Simulation summary

Compound  Symmetry  Case  Theory  Result
(10-10)-oriented GaTi3N2 surface  No. 194  slab: large  the study of adsorption in BEEF-vdW (on RPBE's structures)  σ_BEEF-vdW(ΔE_ads(H)) 0.07 eV
(1 0 0)-oriented NdFe4P12 surface  No. 204  -  the study of adsorption in BEEF-vdW (on RPBE's structures)  σ_BEEF-vdW(ΔE_ads(H)) 0.06 eV; BEEF-vdW ensemble standard deviation of the CO adsorption energy 0.12 eV; BEEF-vdW ensemble uncertainty in the adsorption energy difference between H and CO 0.12 eV
(0 0 1)-oriented La2Pd2Ga surface  No. 127  slab: large  the study of adsorption in BEEF-vdW (on RPBE's structures)  σ_BEEF-vdW(ΔE_ads(H)) 0.17 eV; BEEF-vdW ensemble standard deviation of the CO adsorption energy 0.36 eV; BEEF-vdW ensemble uncertainty in the adsorption energy difference between H and CO 0.26 eV
(1 1 -1)-oriented Sr2Pt2Ga surface  No. 15  -  the study of adsorption in BEEF-vdW (on RPBE's structures)  σ_BEEF-vdW(ΔE_ads(H)) 0.07 eV; BEEF-vdW ensemble standard deviation of the CO adsorption energy 0.16 eV; BEEF-vdW ensemble uncertainty in the adsorption energy difference between H and CO 0.14 eV